| compound | symmetry | system | functional | result | measured |
|---|---|---|---|---|---|
| fcc Co(110) | - | 11.0 Å film | SevenNet-0 (machine-learned potential) | surface energy σ 2.24 J/m² | Co (Fm-3m): mean surface energy = 2.282 J/m² (high temperature, near melting point) |
| WMo3S8 (tungsten molybdenum sulfide) | Pm, No. 6 | freestanding sheet, 1 layer | r2SCAN | ionisation energy 6.05 eV | - |